Simulation summary

amorphous SiO2 with 4.1 OH per nm², reaction O-H* + O-Ti(C5H5)(NMe2)2* → (O)2Ti(C5H5)(NMe2)* + HNMe2 (later ligand exchange; following O-H* + TiCp(NMe2)3 → O-Ti(C5H5)(NMe2)2* + HNMe2; the grafted Ti is bonded to one O of the surface), 1.45 nm² cell; r2SCAN+rVV10 (remark: one patch of a glass that a learned potential made); change in the cell's outward dipole (after the step, with any gaseous product gone, from the surface before the step) 0.24 e Å
Si(100)-(2×1):H with one H per dimer atom, etch step (*Si)2(*SiH)Si• + IF5(g) → (*Si)2(*SiH)SiF + IF4(g) (the dangling bond taking F from IF5), 1.18 nm² surface cell; r2SCAN+rVV10; change in the cell's outward dipole (at the transition state, from the surface before the step) 0.07 e Å; Hirshfeld charge of the reacting Si atom (at the transition state) 0.06 e; Hirshfeld charge of the reacting I atom (at the transition state) 0.92 e; Hirshfeld charge of the reacting F atom (at the transition state) -0.16 e